Computed values

Calculations on the initial uptake of HfCl4 after the inhibitor methanesulfonic acid (100 Pa; a layer with a one-molecule gap in each cell wherever it stays) on clean Cu(111) compared with amorphous SiO2 with an OH density of 4.1 nm⁻² (at 10 Pa precursor) with transition-state theory on rev-vdW-DF2//r²SCAN+rVV10 (no better than guessing on published processes) (remark: this method missed its lab check on sticking probabilities; first steps on ideal surfaces, not a film's selectivity; one patch of a glass that a learned potential made; the slab has a lower form; this approach missed its lab check on selectivity; uptake on Cu(111) is rough; uptake on SiO2 may be too low) yield a decadic logarithm of the uptake rate ratio r(Cu(111))/r(SiO2) at 150 °C of 3.5.